Computed values

## (CO)_S in free-standing monolayer 2H-MoS2
r2SCAN+rVV10 results
equilibrium charge state at midgap: 0.00 e

## free-standing ML h-BN containing the Ge_B–H adatom complex
HSE06 results
equilibrium charge state at midgap: 0.00 e
one and only stable charge state: 0.00 e

## Nb on Mo's site beside a vacancy of Se in free-standing monolayer 2H-MoSe2
rev-vdW-DF2 results
equilibrium charge state at midgap: -1 e

## Fe interstitial impurity inside a free-standing octahedral (1T) SnS2 monolayer
dielectric-dependent range-separated hybrid r2SCAN results
remark: a further charge may be stable
equilibrium charge state at midgap: 1 e
most positive stable charge state: 1 e
minimum stable charge state: 0.00 e

## zirconium atom replacing tungsten in a free-standing 2H-WSe2 monolayer
r2SCAN+rVV10 results
equilibrium charge state at midgap: -1 e

## substitutional Nb at the W site in a freestanding 2H-WS2 monolayer under a tensile biaxial strain of 2%
dielectric-dependent range-separated hybrid r2SCAN results
remark: a charge is only barely stable
equilibrium charge state at midgap: -1 e
most positive stable charge state: 1 e
minimum stable charge state: -1 e

## interstitial Cr inside the layer in free-standing monolayer 2H-MoTe2
dielectric-dependent range-separated hybrid r2SCAN results
equilibrium charge state at midgap: 0.00 e
most positive stable charge state: 1 e
minimum stable charge state: -1 e

## vacancy of Mo in free-standing monolayer MoSSe (Janus 2H)
r2SCAN+rVV10 results
equilibrium charge state at midgap: 0.00 e

## vacancy of S beside a vacancy of S in the same plane in free-standing monolayer WSSe (Janus 2H)
dielectric-dependent range-separated hybrid r2SCAN results
equilibrium charge state at midgap: 0.00 e
most positive stable charge state: 1 e
minimum stable charge state: -1 e

## a vacancy of Se beside a vacancy of Se across the layer in free-standing monolayer 1T-HfSe2
rev-vdW-DF2 results
remark: a further charge may be stable
equilibrium charge state at midgap: 1 e

## In on Ge's site in free-standing monolayer GeS (puckered)
rev-vdW-DF2 results
equilibrium charge state at midgap: -1 e

## Pt interstitial impurity inside a free-standing octahedral (1T) PtSe2 monolayer
dielectric-dependent range-separated hybrid r2SCAN results
equilibrium charge state at midgap: 0.00 e
most positive stable charge state: 1 e
minimum stable charge state: -1 e

## Se_ad on free-standing ML InSe
HSE06 results
equilibrium charge state at midgap: 0.00 e
most positive stable charge state: 1 e
minimum stable charge state: 0.00 e

## V_Sn in free-standing phosphorene-like (puckered) monolayer SnS
r2SCAN+rVV10 results
equilibrium charge state at midgap: -2 e

## Cl_Se defect in a free-standing GaSe monolayer
rev-vdW-DF2 results
equilibrium charge state at midgap: 1 e

## Mo substitutional at the Zr site of freestanding single-layer 1T-ZrS2
rev-vdW-DF2 results
equilibrium charge state at midgap: 0.00 e

## single Au adatom on a suspended As monolayer with the buckled hexagonal structure
r2SCAN+rVV10 results
equilibrium charge state at midgap: 0.00 e

## N_Te defect in a free-standing GaTe monolayer
dielectric-dependent range-separated hybrid r2SCAN results
remark: a charge is only barely stable
equilibrium charge state at midgap: -1 e
most positive stable charge state: 1 e
minimum stable charge state: -1 e

## adatom of O on free-standing monolayer ZrNCl (β)
rev-vdW-DF2 results
equilibrium charge state at midgap: 0.00 e

## N on S's site in free-standing monolayer 1T-HfS2
r2SCAN+rVV10 results
equilibrium charge state at midgap: -1 e

## SH on P's site in free-standing monolayer phosphorene
r2SCAN+rVV10 results
equilibrium charge state at midgap: 0.00 e